Calculated properties

Formula  Space group  Theory  Remark  Result
monoclinic intermetallic TaWRu4Ir2  #12  PBEsol  -  bulk elastic modulus 341 GPa
cubic barium lanthanum palladium oxide (Ba2LaPdO6)  #225  MACE-MPA-0 (machine-learned potential)  -  ΔH_f -2.26 eV/atom
cubic intermetallic Pd2AuSn  #225  MACE-MPA-0 (machine-learned potential)  -  ΔH_f -0.38 eV/atom
HfAu4Al3  P4/mmm  HSE06  doubtful: it includes the strain energy of another functional's geometry  ΔH_f -0.39 eV/atom